With RPBE at r2SCAN's lattice, we obtain for the Y-H pair (Y_{Hf}–H_{i}) in ordered Hf0.5Zr0.5O2 (space group Pc, no. 7) (C1-symmetric defect in the -2 charge state, polar orthorhombic host with alternating hafnium and zirconium (001) planes) a bond length r(H–Zr) in the defect centre of 1.992 angstrom.
Calculations on the Al-H pair (Al_{Zr}–H_{i}) in m-zirconia (charge state -2, C1 symmetry) with r2SCAN yield a shortest defect bond length d_H-Zr from a single-k-point calculation in the 72-site supercell of 1.968 angstrom, an average Al–O bond length (4 bonds of the defect Al, 72-site supercell, single k-point) of 1.903 angstrom and a net μ_spin of 0 μB.